First-principles data

Crystal	System	Functional	Remark	Result
amorphous SiO2 with 4.1 OH per nm²	pentanenitrile adsorbed, 1.45 nm² cell	transition-state theory on ωB97M-V//r2SCAN+rVV10	not checked against measurements; one patch of a glass that a learned potential made; the slab has a lower form	Arrhenius parameter Ea of molecular desorption at 250 °C 1.14 eV; log10[k_des,mol (s⁻¹)] at 150 °C 4.6; log10[k_des,mol (s⁻¹)] at 250 °C 7.2; log10[k_des,mol (s⁻¹)] at 350 °C 8.9; log10[k_des,mol (s⁻¹)] at 450 °C 10.2
clean Mo(110)	MoOCl4 adsorbed on a full inhibitor layer of bis(dimethylamino)dimethylsilane (bound by SiMe2(NMe2)2 → SiC6H17N2* + ½ H2; 2.0 per nm²), lateral cell area: 1.54 nm²	transition-state theory on rev-vdW-DF2//r2SCAN+rVV10	not checked against measurements; the adsorbed precursor is ionized, so this holds only at about one per cell; with estimated vibrations	Arrhenius parameter Ea of molecular desorption at 400 °C 2.39 eV; log10[k_des,mol (s⁻¹)] at 250 °C -6.5; log10[k_des,mol (s⁻¹)] at 400 °C -1.3; log10[k_des,mol (s⁻¹)] at 550 °C 1.9
a-TiO2 with an OH site density of 4.1 sites/nm²	HfCl4 adsorbed on a full inhibitor layer of butanethiol (bound by BuSH + OH* → C4H9S* + H2O; 2.7 per nm²), lateral cell area: 1.46 nm²	transition-state theory on rev-vdW-DF2//r2SCAN+rVV10	not checked against measurements; one patch of a glass that a learned potential made; with estimated vibrations	Arrhenius parameter Ea of molecular desorption at 250 °C 1.67 eV; log10[k_des,mol (s⁻¹)] at 150 °C -2.0; log10[k_des,mol (s⁻¹)] at 250 °C 1.8; log10[k_des,mol (s⁻¹)] at 350 °C 4.3
a-Al2O3 with an OH site density of 7.2 sites/nm²	Mo(CO)6 adsorbed on a full inhibitor layer of 1,3-dimethylimidazol-2-ylidene (bound by IMe → IMe*; 0.9 per nm²), lateral cell area: 1.11 nm²	transition-state theory on HSE06-D3(BJ)//r2SCAN+rVV10	not checked against measurements; one patch of a glass that a learned potential made; the slab has a lower form; with estimated vibrations	Arrhenius parameter Ea of molecular desorption at 250 °C 0.82 eV; log10[k_des,mol (s⁻¹)] at 150 °C 6.7; log10[k_des,mol (s⁻¹)] at 250 °C 8.6; log10[k_des,mol (s⁻¹)] at 350 °C 9.8